Computed values

Crystal; Symmetry; Method; E_f [eV per atom]
Ta2NbB2; Cmmm, no. 65; r²SCAN; -0.73